When H2O2 → OH + OH (gas phase) (parent molecule: hydrogen peroxide) is calculated with r2SCAN-D4//ωB97X-D3(BJ) (remark: not checked against measurements), the BDE at 0 K is 1.93 eV.
When the splitting of a free NH2I molecule into neutral NHI and H fragments is calculated with PBE0-D3(BJ)//ωB97X-D3(BJ) (remark: not checked against measurements), the BDE at 0 K is 3.88 eV.
When the splitting of a free AlH(NH2) molecule into neutral Al(NH2) and H fragments is calculated with B2GP-PLYP-D3(BJ)//ωB97X-D3(BJ) (remark: not checked against measurements), the BDE at 0 K is 1.74 eV.
We ran ωB97M-V//ωB97X-D3(BJ) on B–CF3 bond cleavage in gas-phase B(CF3) (remark: not checked against measurements) and found that its BDE at 0 K is 3.46 eV.
We ran B2GP-PLYP-D3(BJ)//ωB97X-D3(BJ) on the gas-phase dissociation Ru(acac)2(CO) → Ru(acac)(CO) + acac (acac: acetylacetonato) (remark: not checked against measurements) and found that its BDE at 0 K is 3.98 eV.
When the gas-phase dissociation SnMe2(OMe)2 → SnMe2(OMe) + OCH3 is calculated with ωB97M-V//ωB97X-D3(BJ) (remark: not checked against measurements), the BDE at 0 K is 3.42 eV.
When the gas-phase dissociation Mg(thd)2 → Mg(thd) + thd (thd: 2,2,6,6-tetramethyl-3,5-heptanedionato) is calculated with ωB97M-V//ωB97X-D3(BJ) (remark: not checked against measurements), the BDE at 0 K is 5.61 eV.
When the gas-phase dissociation MoCl5(NHMe) → MoCl4(NHMe) + Cl is calculated with PBE0-D3(BJ)//ωB97X-D3(BJ) (remark: not checked against measurements), the BDE at 0 K is 1.29 eV.